* indium nitride, substitutional Ta on the In site, charge +2: PBEsol (remark: from a small supercell, whose images affect the defect strongly; the host's gap nearly or wholly closes in this functional) on-site IFC of Ta (softest axis) 32.6 eV/Å², middle eigenvalue of the on-site force-constant matrix of Ta 34.2 eV/Å², largest eigenvalue of the on-site force-constant matrix of Ta 34.2 eV/Å²